Calculations on triclinic C24H24Cu2N6O12 (P-1) with r2SCAN+rVV10 yield an energy above hull of 309 meV/atom, a cohesive energy of 4.89 eV/atom and a density of 1.96 g/cm³.
Calculations on rhombohedral MgPtSc2O6 (R-3) with DFT (r2SCAN) yield a volume of 11.4 Å³/atom.
Calculations on rhombohedral Rb2ZnSnBr6 (R-3) with r2SCAN+rVV10 yield a mean Bader charge (Rb) of 0.87 e, a mean Bader charge (Zn) of 1.08 e, a mean Bader charge (Sn) of 1.21 e and a mean Bader charge (Br) of -0.67 e.
With r2SCAN+rVV10, we obtain for orthorhombic Rb2PdWS4 (Fddd) an electron effective mass of 2.30 m_e.
With r2SCAN+rVV10, we obtain for triclinic C17H13FN2OS (P-1) a distance to the next valence band of 0.25 eV.
Calculations on orthorhombic NaSn2Cl5 (Pnnm) with r2SCAN+rVV10 yield an electrons per atom (filled shells, Sn 5s) of 1.9, a band centre from the valence band top (filled shells, Sn 5s) of -4.36 eV, an electrons per atom (filled shells, Sn 5p) of 1.4, an electrons per atom (filled shells, Cl 3p) of 5.5 and a band centre from the valence band top (filled shells, Cl 3p) of -2.35 eV.
With DFT (r2SCAN), we obtain for hexagonal La5B3O13 (P63/m) a mean Bader charge (La) of 2.20 e, a mean Bader charge (B) of 2.42 e and a mean Bader charge (O) of -1.40 e.
Calculations on cubic barium monofluoride (BaF) (I-43m) with DFT (r2SCAN) yield an electrons per atom (filled shells, Ba 5p) of 6.0, a band centre from the Fermi level (filled shells, Ba 5p) of -14.88 eV, an electrons per atom (filled shells, F 2p) of 5.7 and a band centre from the Fermi level (filled shells, F 2p) of -7.32 eV.